At the r2SCAN level, IrNiMgSc [F-43m, No. 216] shows a bare Drude plasma energy of 4.02 eV, an energy of the lowest plasmon mode of 13.46 eV, a −Re(ε)/Im(ε) at a wavelength of 633 nm of 0.77, an α_s (opaque sample) of 36 %, a luminous transmittance of a 10 nm thick film of 40 % and a mean imaginary part of the interband dielectric function from 800 to 2500 nm of 54.